DFT results

V₂Mn₃Ga (space group No. 65), (001) surface plane | r²SCAN | specific surface energy: 1.84 J/m²
Ni₈Ir₃ (space group No. 12), (312̄) surface plane | r²SCAN | specific surface energy: 2.12 J/m²
Fe₅Ni₂ (space group No. 139) | r²SCAN | theoretical density: 8.21 g/cm3 | energy above the convex hull of competing phases: 46 meV per atom | cohesive energy Ec: 4.69 eV/atom | density of states at the Fermi level: 0.83 per eV per atom
brownmillerite Sr2In2O5 (space group Ima2) | r²SCAN | εs: 12.9